First-principles data

formula; symmetry; system; functional; remark; result
polar o-phase (Pca21) HfO2 (111) film with 2 layers of metal ions and vacuum on both sides; -; c is the polar axis, 4 O per 45 Å² exchanged for F on each surface (2 F per O), faces assigned from the as-cleaved polarization; r2SCAN on r2SCAN+rVV10 geometries; not checked against measurements; energy of the crystal that it was cut from relative to the bulk monoclinic (P21/c) phase 61.7 meV per cation
low-cristobalite SiO2(101) carrying 4.9 single (Q³) SiOH groups per 100 Å²; -; "reaction O-SiHCl2* + NH2 → O-SiCl2* + NH3 (hydrogen abstraction by a radical; following O-H* + SiHCl3 → O-SiHCl2* + HCl; the grafted Si is bonded to one O of the surface), 1.63 nm² supercell"; rev-vdW-DF2//r2SCAN+rVV10; not checked against measurements; "reaction energy (from the separated reactants to the separated products) -0.92 eV; reaction energy (from the separated reactants to the adsorbed products, before desorption) -1.01 eV; desorption energy of the gaseous product 0.10 eV"
isolated neutral Tc–Cs diatomic system; -; lowest-lying state found, measured from the free-atom dissociation limit; scalar-relativistic Hartree-Fock; not checked against measurements; "interaction energy (1.4 Å apart) 58.32 eV; interaction energy (1.5 Å apart) 39.89 eV; interaction energy (1.6 Å apart) 27.54 eV; interaction energy (1.8 Å apart) 13.73 eV; interaction energy (2 Å apart) 7.531 eV; interaction energy (2.2 Å apart) 4.526 eV"
clean W(110) surface; -; "reaction Hf(NMe2)4 → C8H23HfN4* + H* (by C-H scission; Hf(NMe2)4 = tetrakis(dimethylamido)hafnium) at a full inhibitor layer of HCOOH (bound by HCOOH → CHO2* + ½ H2; 7.4 per nm²), less one molecule per cell,, 1.48 nm² slab cell, gas phase at 10 Pa"; transition-state theory on optB88-vdW//r2SCAN+rVV10; "not checked against measurements; assumes that the H is carried off; with estimated vibrations"; "log10 of the net rate per site in s⁻¹, ignoring competing reactions (150 °C) -6.4; log10 of the net rate per site in s⁻¹, ignoring competing reactions (250 °C) -6.5; log10 of the net rate per site in s⁻¹, ignoring competing reactions (350 °C) -6.5"
reaction Ir(cod)* → Ir* + cod* on Ir(111); -; cod: 1,5-cyclooctadiene; RPBE//rev-vdW-DF2; this method puts whole depositions too far uphill; reaction energy (each species adsorbed separately) 2.20 eV
amorphous indium-zinc oxide (1:3 In:Zn); -; O atom (bonded to 4 Zn at 1.94 to 2.32 Å), non-defective cell, melt-quench realization 4; LAK on r2SCAN geometries; "such values missed their lab check; a learned potential made the glass"; quadrupole coupling C_Q of ¹⁷O -2.09 MHz
amorphous mixed oxide of indium, gallium and zinc in the atomic proportions 3:1:1; -; "O atom (bonded to 3 In and 1 Ga; 3.37 Å from the defect) at interstitial H (charge -1; as H on metal; nearest metals In at 2.0 Å, In at 2.0 Å, In at 2.8 Å, In at 2.9 Å and In at 3.0 Å)"; r2SCAN; "such values missed their lab check; a learned potential made the glass; usually not the lowest form at this charge; includes a lasting rearrangement of the glass"; "quadrupole coupling C_Q of ¹⁷O 2.35 MHz; field-gradient asymmetry η 0.44"
InGaZnO4 (amorphous, bare surface); -; "C atom (bonded to H and 2 C; one of 3 alike) of intact adsorbed pyridine, surface coverage 0.86 nm⁻²"; r2SCAN on r2SCAN+rVV10 geometries; one small patch, and a learned potential made the glass; "Bader charge of C (ground state) -0.09 e; Bader charge of C (with the core hole, counting its charge) -1.24 e; adsorbate's gain of Bader electrons with the core hole (which overstates the charge transfer) 0.13; range of the initial-state C 1s shifts over the like atoms (highest less lowest) 0.39 eV"
bare β-Si3N4(0001) surface; -; reaction Hf(NMe2)4 → Hf(NMe2)3* + NMe2* (dissociative adsorption), 1.50 nm² surface cell; rev-vdW-DF2//r2SCAN+rVV10; not checked against measurements; adsorption energy before reaction (negative if bound) -5.61 eV
clean Ru(0001) surface; -; "surface Ru atom (bonded to H and 9 Ru; level with the adsorbate-free surface's top heavy atom; one of 4 alike) beside reacted SiH2I2 (split into Si (on Ru), 2 × H (on Ru) and 2 × I (on Ru)), surface coverage 0.99 nm⁻²"; PBEsol ΔSCF on r2SCAN+rVV10 geometries; "its lab check passed, but had no case like this; other products may be lower"; "core-level Ru 3d5/2 binding energy (from the Fermi level, calibrated to one measured line) 279.67 eV; core-level Ru 3d5/2 binding-energy shift (relative to the substrate's own line) -0.32 eV"
6-atom W nanocluster on ML h-BN; -; before reaction with the surface; rev-vdW-DF2; the same calculation in r2SCAN+rVV10 missed its lab check; energy of the heaped or upright form less the flat-lying form -3.43 eV
loss of neutral Ni from gas-phase Ni(PF3)⁺ to give PF3⁺; -; -; ωB97M-V//ωB97X-D3(BJ); "not checked against measurements; unsure, as CCSD(T) disagrees; the double hybrid and the other functionals disagree"; dissociation energy at 0 K 5.52 eV
dissociative attachment of a free electron to ScCl2(SH) (gas phase, products ScCl(SH)⁻ and Cl); -; -; CCSD(T)//ωB97X-D3(BJ); not checked against measurements; thermochemical threshold energy at 0 K 3.71 eV
α-Al2O3; R-3c; Fe on Al's site, charge -2, spin 3/2, about C3 symmetry, nucleus: Fe with 6 O at 2.02 to 2.29 Å, part of the defect and with the most spin; HSE06; "transition-metal guests' couplings missed their lab check; the orbital term is left out, and may be large"; "isotropic ⁵⁷Fe hyperfine coupling a -18.3 MHz; axial ⁵⁷Fe hyperfine coupling b (A∥ = a + 2b) 1.99 MHz"
gaseous norbornadiene; -; name: bicyclo[2.2.1]hepta-2,5-diene; CCSD(T)//ωB97X-D3(BJ); -; "vertical ionization energy 8.81 eV; adiabatic ionization energy 8.35 eV"
Cl2 adsorbed on Si(111), with one CH3 on each top Si atom; -; coverage 0.87 per nm², intact; r2SCAN+rVV10; the gap nearly closes, so it's sensitive to the cell and method; "net Bader charge on the adsorbate -0.05 e; vacuum level shift on adsorption 0.21 eV"